Simulation summary

Crystal	Symmetry	Functional	Result
ordered K0.5Na0.5Si	#142	r2SCAN	bulk elastic modulus 22 GPa
CdGeTe3	#160	r2SCAN+D4	net magnetization 0.00 μB/atom
ZnV4Se8	#216	r2SCAN	ρ 5.54 g/cc; ΔE vs. competing phases -16 meV per atom; cohesion energy 4.04 eV atom⁻¹
ordered Ga0.875Al0.125Sb0.5As0.5	#6	G0W0@r2SCAN, with spin-orbit coupling where it matters, at 300 K	G0W0 hole density-of-states effective mass 0.27 m₀